Formula & Case & Method & WBI(Si–Si_leaving) & IAO charge on the central Si atom [e] & Charge of the departing Si atom in the intrinsic atomic orbital basis [e] \\
\hline
second transition state in the aqueous cleavage of the Si-Si bond of Si(SiH3)F2-SiH3 (a cluster model of silicon) by water (helped by ethylenediamine) & 3 further explicit waters, etchant at 1 mol/L, associative path; at this point: H transfer & ωB97M-V/SMD//B3LYP-D4 & 0.92 & 1.14 & 0.31 \\
second transition state in the aqueous cleavage of the Si-Si bond of Si(SiH3)2(OH)-SiH3 (a cluster model of silicon) by HF with HCl & 3 further explicit waters, etchant at 1 mol/L, its parts already together, associative path; at this point: Si-Si breaks and 2 H transfers & ωB97M-V/SMD//B3LYP-D4 & 0.09 & 1.07 & -0.21 \\